First-principles data

We ran PBE+D3(BJ) on Ga7FeSe8 (space group Cm) (far pair) and found that its shortest distance between the two Fe atoms is 4.863 Å.